DFT results

Formula	Space group	Method	Maximum Stoner product Iχ_0
orthorhombic Ba$_2$TlBi$_2$	No. 71	linear response in LDA	0.82
tetragonal ScTiNi$_2$	No. 123	linear response in LDA	0.56